| Crystal | Space group | System | Theory | Remark | Result |
|---|---|---|---|---|---|
| MoTa₂Ti | Immm | - | r2SCAN | - | lattice constant a 3.247 Å; lattice constant b 4.619 Å; lattice constant c 9.125 Å |
| Mg₅Sb | Cmmm | (100) surface plane, 6.6 Å thin film | LDA | - | density of states within about 0.2 eV of the Fermi level 0.428 states/eV per atom |
| Ga₂SiS | I-42d | (110) surface plane, 9.8 Å thin film | PBEsol+D3(BJ) | doubtful: it includes the strain energy of another functional's geometry | surface energy 0.9 J/m2 |
| Al₄Cu₂NiRu | Amm2 | neutral Ni on the Ru site, 32-atom host supercell | PBEsol | - | density of states within about 0.4 eV of the Fermi level 0.331 states/eV per atom |
| beta-Y2Si2O7 | C2/m | Ti substituting for Si, 1 in 6 | PBEsol | - | substitution energy -0.3 eV |
| Al₂ZnCu₄Ti | P4/mmm | Li replacing Zn, substituted fraction x = 1/4 | r2SCAN | - | substitution energy -0.3 eV |
| PdSr₃Ba₂ | Immm | (100) surface plane, 4.4 Å thin film | HSEsol | doubtful: it includes the strain energy of another functional's geometry | surface energy 0.5 J/m2 |
| AlZnBa₄ | P4/mmm | - | HSE06 | - | density of states within about 0.4 eV of the Fermi level 0.769 states/eV per atom |